First-principles data

Q: What does rev-vdW-DF2 give for Cr_Mo in free-standing monolayer 2H-MoS$_2$?
A: The ground-state charge for electron chemical potential at midgap is 0.00 e.

Q: What does HSE06 give for interstitial O inside the layer in free-standing monolayer BiOCl (remark: a further charge may be stable)?
A: The ground-state charge for electron chemical potential at midgap is 0.00 e, the highest stable charge state is 2 e and the most negative thermodynamically stable charge is 0.00 e.

Q: What does r2SCAN+rVV10 give for Ir-for-Pt substitution in a freestanding 1T-phase PtS$_2$ monolayer?
A: The ground-state charge for electron chemical potential at midgap is -1 e.

Task: estimate the r2SCAN+rVV10 result for an interstitial S atom inside a free-standing 2H-WS$_2$ monolayer at −2% biaxial strain (remark: a further charge may be stable).
Answer: ground-state charge for electron chemical potential at midgap 0.00 e